DFT results

Task: estimate the r²SCAN-D4/SMD//B3LYP-D4 result for the aqueous cleavage of the Si-O bond of Si(OSiH3)3-OH (a cluster model of SiO2) by HF with HCl (3 further explicit waters, etchant at 1 mol/L, its parts already together, associative path) (remark: this method missed its lab check; in ωB97M-V/SMD it lies below a neighboring minimum, so is no barrier from that side).
Answer: relative free energy of the second transition structure (H transfer) at 25 °C, with the sum of the isolated reactants set to zero 40.1 kJ/mol, free energy of the H-transfer transition state TS3 relative to the isolated reactants at 25 °C 37.5 kJ/mol and ΔG$_{TS4}$ relative to the sum of the isolated reactants (H transfer, T = 25 °C) 36.8 kJ/mol

Q: What does r2SCAN meta-GGA give for wurtzite AlN with Sc on 8.33% of the cation sites ((0001) film at -3% biaxial strain, one quasi-random Al44Sc4N48 cell, uniform polarization reversal through the layered hexagonal structure)?
A: The ferroelectric polarization P$_s$ along c, half of the total reversal 2P_s is 144.5 μC/cm².

Task: estimate the PBE0-D3(BJ) result for the gas-phase reaction AlH3(NMe3) → AlH3 + NMe3.
Answer: Al-N bond length to the leaving ligand in the reactant 2.051 Å, total Wiberg-Mayer bond order to the leaving ligand 0.41, relaxed force constant (1/compliance constant) of the scissile bond 120 N/m, sum of Bader atomic charges over the leaving ligand in the reactant 0.00 e and electronic dissociation energy with fragments kept at their geometries in the reactant 169 kJ/mol

Q: What does binary-encounter-Bethe (BEB) theory on Hartree-Fock orbitals with an ωB97M-V threshold give for gaseous ReO2Cl (name: chlorodioxorhenium) (remark: not checked against measurements; Hartree-Fock's electronic state may differ from DFT's)?
A: The electron-impact TICS at 12 eV is 0.206 Å², the electron-impact TICS at 15 eV is 0.646 Å², the electron-impact TICS at 20 eV is 2.48 Å², the electron-impact TICS at 30 eV is 5.47 Å², the electron-impact TICS at 50 eV is 8.21 Å² and the electron-impact TICS at 70 eV is 9.05 Å².

Q: What does r2SCAN meta-GGA give for an O vacancy near the interface of amorphous Al2O3 on bixbyite In2O3(001) (1.9 Å into the amorphous Al2O3 from interface 2, total charge 0, reaction: the O vacancy + H2 → 2 H on its cations) (remark: one path at one site in one model; may include a change elsewhere in the stack; only H's modes are counted, with one too many at the saddle; not checked against measurements)?
A: The zero-point energy correction to the forward activation energy, with hydrogen is -0.141 eV, the ZPE correction to the forward barrier (D) is -0.100 eV, the ZPE correction to the reverse activation energy (H) is -0.164 eV, the zero-point energy correction to the reverse barrier for deuterium is -0.116 eV, the ZPE correction to the reaction energy (H) is 0.023 eV and the zero-point vibrational energy (ZPVE) correction to the energy of reaction, deuterium case is 0.016 eV.

Task: estimate the one-shot HSE06 on r²SCAN+rVV10 orbitals and geometries result for a freestanding (011)-oriented nonpolar Pbcn HfO$_2$ thin film with a thickness of 7 cation layers (indices defined for lattice constants 4.9, 5.7, 5.2 Å, nothing adsorbed) (remark: not checked against measurements; the k-mesh can miss a band edge).
Answer: ionization energy averaged over both surfaces 8.23 eV, average electron affinity (EA) of the top and bottom surfaces 2.26 eV and calculated E$_g$ (counting any surface states) 5.97 eV

Q: What does harmonic transition-state theory on RPBE//rev-vdW-DF2 give for SiClF(ads) → SiF(ads) + Cl(ads) on C54-TiSi$_2$(131) (Si/Ti termination, a < b < c) (remark: no saddle was found on the path)?
A: The log₁₀ of the forward rate constant k$_f$ (s⁻¹) at 200 °C is 13.0, the log₁₀ of the forward rate constant k$_f$ (s⁻¹) at 300 °C is 13.1, the log₁₀ of the forward rate constant k$_f$ (s⁻¹) at 400 °C is 13.1 and the base-10 logarithm of the per-site reverse rate constant in s⁻¹ at 300 °C and unit coverages is 7.8.

Q: What does harmonic transition-state theory on r²SCAN+rVV10//rev-vdW-DF2 give for CH$_3$CH$_2$CH$_2$* → CH$_3$CHCH$_2$* + H* on the Mo/N-terminated β-Mo$_2$N(001) surface (remark: the same calculation in rev-vdW-DF2 missed its lab check on barriers)?
A: The log₁₀ of the forward rate constant k$_f$ (s⁻¹) at 200 °C is 9.2, the log₁₀ of the forward rate constant k$_f$ (s⁻¹) at 300 °C is 9.8, the log₁₀ of the forward rate constant k$_f$ (s⁻¹) at 400 °C is 10.3 and the base-10 logarithm of the per-site reverse rate constant in s⁻¹ at 300 °C and unit coverages is 5.2.

Task: estimate the harmonic transition-state theory on RPBE//rev-vdW-DF2 result for the reaction HI* + O* → OH* + I* on Co/Si-terminated CoSi(100).
Answer: log10 of the site-normalized forward rate constant in s⁻¹ at unit coverages, 200 °C 11.4, log10 of the site-normalized forward rate constant in s⁻¹ at unit coverages, 300 °C 11.6, log10 of the site-normalized forward rate constant in s⁻¹ at unit coverages, 400 °C 11.8 and base-10 logarithm of the per-site reverse rate constant in s⁻¹ at 300 °C and unit coverages 0.7

Q: What does PBE0-D3(BJ)//ωB97X-D3(BJ) (ωB97X-V for some structures) give for the gas-phase reactant complex for Ru(C$_6$H$_6$) + Si(OH)(NH$_2$)$_3$ → RuH(OSi(NH$_2$)$_3$)(C$_6$H$_6$) (triplet; second reactant: a molecular model of a silanol on nitride; surface modeled: silicon nitride) (remark: not checked against measurements)?
A: The enthalpy change from the free reactants at 298 K is -116.3 kJ/mol.

Task: estimate the HSE06 on r²SCAN+rVV10 geometries result for a free-standing ZrO$_2$ slab (parent phase: polar orthorhombic Pca21, orientation: (001), cation layers: 6) (polar c axis, 1×2 supercell, 3 OH⁻ adsorbed on the positive surface and as many H⁺ on the negative surface per 53 Å² cell) (remark: not checked against measurements; sensitive to the arrangement of H; the k-mesh can miss a band edge).
Answer: bulk-referenced electron affinity (positive polarization face) 2.51 eV and depth of the bulk conduction band minimum below the vacuum level of the negative polar face 1.94 eV

Q: What does r²SCAN on HSE06 geometries give for a vacancy of Si in zinc-blende SiGe (space group F-43m) (an ordered alloy, charge -1, spin 3/2, about Td symmetry)?
A: The total spin-up minus spin-down population of the Ge atoms is 1.98 electrons and the total spin-up minus spin-down population of the Si atoms is 1.02 electrons.

Task: estimate the LAK on r²SCAN geometries result for a Zn atom (neighbours O at 2.01, 2.09 and 2.13 Å; H at 1.76 and 1.85 Å; nearest metal Zn at 2.88 Å; 1.74 Å from the defect) at an O vacancy holding two H (charge 0; as two H on metals; the missing O was bonded to 4 In and 1 Zn; nearest metals Zn at 1.7 Å, In at 2.4 Å, In at 2.6 Å, In at 2.7 Å and In at 2.7 Å) in amorphous indium-zinc oxide (5:1 In:Zn) (remark: such values missed their lab check; a learned potential made the glass).
Answer: ⁶⁷Zn quadrupolar coupling constant C_Q -15.2 MHz and EFG asymmetry parameter η 0.71

Q: What does r²SCAN+rVV10 give for MgCp2 adsorbed on bare amorphous InGaZnO4 (non-dissociative adsorption, θ = 0.86 nm⁻²) (remark: partly dissociated, with a bond stretched by over 18%; one small patch, and a learned potential made the glass; at best metastable, as a reacted form is lower in r2SCAN+rVV10)?
A: The shortest C(adsorbate)-Ga(surface) bond length is 2.28 Å, the shortest C(adsorbate)-Zn(surface) bond length is 2.15 Å, the shortest Mg(adsorbate)-O(surface) bond length is 1.93 Å, the maximum adsorption-induced Mg–C bond length change is 1.812 Å and the largest change in d(C–C) from the free to the adsorbed molecule is -0.030 Å.

Q: What does r2SCAN meta-GGA give for a freestanding 0.68 nm (110) film of MoSi$_2$ (moly disilicide) (space group I4/mmm) (3-atomic-layer slab, ordered H adsorption on the top side at a coverage of 5.6 × 10¹⁴ atoms/cm², conduction along [1$\bar{1}$$\bar{1}$] at 300 K) (remark: not checked against measurements)?
A: The ballistic conductance per unit width G/W is 3.41 G₀/nm, the Sharvin conductance per unit area is 0.389 ×10¹⁵ S/m², the conductance per unit cross section relative to bulk in the ballistic limit is 2.88, the ratio of electrical conductivity to that of the bulk for a common constant relaxation time is 1.92 and the fraction of the adsorbate-free film's ballistic conductance along the same lattice direction is 0.686.

Task: estimate the r²SCAN ΔSCF on r²SCAN+rVV10 geometries result for a surface Ga atom (bonded to 3 N, and to O of the adsorbate; 0.1 Å above the adsorbate-free surface's top heavy atom) beside reacted EtOH (split into C2H5O (on Ga) and H (on N)) on bare GaN(10-10) (coverage 1.01 per nm²) (remark: its lab check passed, but had no case like this; its calibration, in a metal, may not carry over; other products may be lower).
Answer: Ga 2p3/2 XPS peak position on a binding-energy scale zeroed at the adsorbate-free surface's vacuum level and calibrated with one measured line 1121.74 eV

Task: estimate the harmonic transition-state theory on rev-vdW-DF2 result for TaCl$_4$* + NH* formation from Ta(NH)Cl$_4$* on the (10$\bar{1}$1) plane of ε-TaN with a terminating N layer (remark: this method missed its lab check on barriers; a bond is so stretched that an adsorbate may be little more than its pieces; the barrier may be far too high, as the path may not begin at the reactant's lowest pose).
Answer: log₁₀ of the forward rate constant k$_f$ (s⁻¹) at 200 °C -3.2, log₁₀ of the forward rate constant k$_f$ (s⁻¹) at 300 °C -0.4 and log₁₀ of the forward rate constant k$_f$ (s⁻¹) at 400 °C 1.5

Q: What does optB88-vdW//rev-vdW-DF2 give for CH2ICH adsorbed on Ru(0001) (remark: the same calculation in rev-vdW-DF2 missed its lab check; some starts fell apart, so it may be short-lived)?
A: The energy of formation from CH$_4$(g), HI(g) and H$_2$(g) is 0.76 eV.

Task: estimate the ωB97M-V//PBE0-D3(BJ) result for the gas-phase reaction AlH3(NMe3) + NH3 → AlH2(NH2)(NMe3) + H2 (remark: not checked against measurements).
Answer: enthalpy change of the reaction at 298 K -66.4 kJ/mol, reaction Gibbs energy, Δ$_r$G, at T = 298 K and p = 1 bar -60 kJ/mol, reaction Gibbs energy, Δ$_r$G, at T = 500 K and p = 1 bar -56 kJ/mol and reaction Gibbs energy, Δ$_r$G, at T = 700 K and p = 1 bar -54 kJ/mol

Task: estimate the PW6B95-D3(BJ)//ωB97X-D3(BJ) result for the product complex for the gas-phase ligand-exchange reaction IrF$_6$ + TiCl$_4$ → IrClF$_5$ + TiCl$_3$F (quartet electronic state) (remark: not checked against measurements; strong spin-orbit coupling is left out).
Answer: enthalpy change from the free reactants at 298 K -87.7 kJ/mol

Q: What does r²SCAN molecular dynamics give for the recoil ejection of Ge from the surface of clean (100) surface of germanium with buckled dimers in a p(2×2) arrangement (single trajectory, 6.674 eV recoil of the topmost Ge atom along the outward surface normal, 3 Ge–Ge bonds to the substrate, cell area 1.28 nm², T = 0 K)?
A: The potential energy change at 13.92 fs is 0.82 eV, the potential energy change at 25.88 fs is 2.04 eV, the potential energy change at 42.75 fs is 3.37 eV, the potential energy change at 63.22 fs is 4.09 eV, the potential energy change at 82.89 fs is 4.45 eV and the potential energy change at 109.53 fs is 4.77 eV.

Q: What does r2SCAN meta-GGA give for layered hexagonal Al$_{0.67}$Sc$_{0.33}$N doped with 8.33 cat% La, held flat (lattice-matched in plane to wurtzite (0001), biaxially strained by +2%, one SQS supercell (Al$_{28}$Sc$_{16}$La$_4$N$_{48}$)) (remark: not checked against measurements)?
A: The unit-cell edge length a is 3.400 Å and the cell parameter c is 4.605 Å.

Task: estimate the TASK result for defect complex of an oxygen vacancy and an added hydrogen atom near the a-HfO$_2$/a-In$_3$GaZn$_2$O$_8$ heterointerface (2.0 Å into the a-HfO$_2$ from interface 1) (remark: one site in one model; shallow levels aren't counted; the passivant doesn't stay bonded at the defect; its depth differs with its charge).
Answer: lowest-formation-energy charge state with the Fermi level at the valence band edge of amorphous In$_3$GaZn$_2$O$_8$ 3 e and stable charge q with the Fermi energy at the amorphous In$_3$GaZn$_2$O$_8$ conduction-band edge 1 e

Task: estimate the DD-PBE0 result for O-site N in amorphous In-Zn mixed oxide ([In]:[Zn] = 1:1) (4-fold O site, pre-defect In–O distances 2.08/2.09/2.26/2.33 Å) (remark: a learned potential made the glass; not checked against measurements, and a related check on crystals missed; a single hole may be bound too weakly; one site in one model).
Answer: transition level ε(+1/0) measured down from the CBM 0.95 eV and transition level ε(+1/0) measured from the VBM 1.66 eV

Q: What does r²SCAN-D4/SMD//B3LYP-D4 with 12 explicit outer waters give for the aqueous conversion of [Cu(H$_2$O)$_4$]⁺ and C$_3$H$_3$NS into [Cu(C$_3$H$_3$NS)(H$_2$O)$_3$]⁺ and H$_2$O (ligand, in any protonation state: thiazole) (remark: the same calculation in ωB97M-V/SMD missed its lab check; the method's mean absolute error on like measurements is 1.9 log units)?
A: The log stability constant (log₁₀ K) at 25 °C is 6.8.

Task: estimate the rev-vdW-DF2//r²SCAN+rVV10 result for gaseous InH3 (remark: only r2SCAN+rVV10 has a lab check's verdict).
Answer: E$_{dim}$ per dimer (negative = bound) -1.04 eV

Task: estimate the ωB97M-V//ωB97X-D3(BJ) result for the gas-phase dissociation Ni(MeCp)(OH) → Ni(MeCp) + OH (remark: not checked against measurements).
Answer: ΔE$_{diss}$(0 K) 4.03 eV

Q: What does r²SCAN+rVV10 give for charge-compensated Gd-doped tetragonal ZrO$_2$ (P42/nmc) with Gd on 6.25% of cation sites and vacancies on 1.56% of O sites (lattice-matched to the polar phase's (001) plane under +3% biaxial strain, own minimum-energy orientation, cation disorder from a single Zr$_{30}$Gd$_2$O$_{63}$ SQS) (remark: the tetragonal cell is distorted, and is tetragonal only on average)?
A: The average Bader charge of Gd is 2.23 e, the average Bader charge of Zr is 2.68 e and the average Bader charge of O is -1.35 e.

Task: estimate the r²SCAN+rVV10 result for an Au$_{\mathrm{Mo}}$ center in 2H-moly disulfide (space group P6$_3$/mmc) (remark: the spin is unsure).
Answer: number of unpaired electrons in the +1 charge state 0.0, number of unpaired electrons in the 0 charge state 1 and on-site magnetic moment of Au in the 0 charge state, integrated over the PAW sphere 0.04 μB

Task: estimate the transition-state theory on r²SCAN+rVV10 result for the reaction SiH2Cl2(g) → SiHCl2* + H* (dissociative adsorption; SiHCl2 goes to the As atom and H to the Si atom) at the two atoms of one dimer (bare Si and bare As) on 2×1-reconstructed clean Si(001) (2.36 nm² simulation cell) (remark: this method missed its lab check on barriers).
Answer: log₁₀ of the rate of crossing the barrier from the gas, per free site, in s⁻¹, at p = 1 Torr and T = 400 °C -1.0, log₁₀ of the rate of crossing the barrier from the gas, per free site, in s⁻¹, at p = 1 Torr and T = 600 °C -0.3, log₁₀ of the rate of crossing the barrier from the gas, per free site, in s⁻¹, at p = 1 Torr and T = 800 °C 0.1, log₁₀ of the rate of crossing the barrier from the gas, per free site, in s⁻¹, at p = 1 Torr and T = 1000 °C 0.4, log10 of the surface reaction rate constant in s⁻¹, starting from the adsorbed state, at 400 °C 6.5 and log10 of the surface reaction rate constant in s⁻¹, starting from the adsorbed state, at 600 °C 7.7

Task: estimate the HSE06 on r²SCAN geometries result for an In atom (bonded to 5 O; 3.56 Å from the defect) at interstitial H (charge -1; as H on metal; nearest metals Zn at 1.6 Å, Zn at 1.7 Å, Ga at 3.1 Å, In at 3.3 Å and In at 3.3 Å) in amorphous In-Ga-Zn-O (In:Ga:Zn = 3:1:2) (remark: such values missed their lab check, which had only other elements; a learned potential made the glass; usually not the lowest form at this charge).
Answer: nuclear quadrupole interaction constant C_Q(¹¹⁵In) -199 MHz

Task: estimate the RPBE on rescaled r²SCAN geometries result for Cl$_{\mathrm{i}}$ migration in IrAl (space group Pm$\bar{3}$m) (remark: not checked against measurements; the real crystal is probably full of vacancies, unlike this ideal one; the small cell strains the interstitial, raising its energy; the small cell strains the saddle, raising its energy).
Answer: E$_m$ (3D diffusion, without ZPE) 0.53 eV and migration energy E$_m$ for three-dimensional diffusion including r2SCAN ZPE 0.52 eV